Calculations on an O atom (bonded to 2 In and 2 Zn; 3.82 Å from the defect) at an O vacancy holding two H (charge +2; as one H on metal and a hydroxyl; the missing O was bonded to 1 In, 1 Ga and 1 Zn; nearest metals Ga at 1.8 Å, In at 2.1 Å, Zn at 2.6 Å, Ga at 3.1 Å and Zn at 3.8 Å) in amorphous InGaZnO4 with a low mass density of 4.75 g cm⁻³ with r²SCAN (remark: such values missed their lab check; a learned potential made the glass) yield a C_Q(¹⁷O) of -3.64 MHz and a ηQ of 0.51.